{"formula": "orthorhombic MgSrSi", "sg": "Pnma", "xc": "r²SCAN", "remark": "without LO-TO splitting", "highest zone-center phonon frequency [cm-1]": 283}
{"formula": "cubic MoSBr", "sg": "F-43m", "xc": "r²SCAN", "remark": "without LO-TO splitting", "highest zone-center phonon frequency [cm-1]": 466}
{"formula": "monoclinic AlBiGeO5", "sg": "C2/c", "xc": "r²SCAN", "remark": "has imaginary modes; without LO-TO splitting", "highest zone-center phonon frequency [cm-1]": 825}
{"formula": "cubic PtSi64", "sg": "P-43m", "xc": "r²SCAN", "remark": "has imaginary modes; without LO-TO splitting", "highest zone-center phonon frequency [cm-1]": 516}
{"formula": "tetragonal Ca2GeB2O7", "sg": "P-42_1m", "xc": "r²SCAN", "remark": "without LO-TO splitting", "highest zone-center phonon frequency [cm-1]": 1201}
{"formula": "BaYAgSe3", "sg": "Cmcm", "xc": "r²SCAN+rVV10", "remark": "without LO-TO splitting", "highest zone-center phonon frequency [cm-1]": 196}
{"formula": "L21 AlTiCo2", "xc": "r²SCAN", "remark": "without LO-TO splitting", "highest zone-center phonon frequency [cm-1]": 364}
{"formula": "orthorhombic AuRbSe", "sg": "Cmcm", "xc": "r²SCAN+rVV10", "remark": "without LO-TO splitting", "highest zone-center phonon frequency [cm-1]": 235}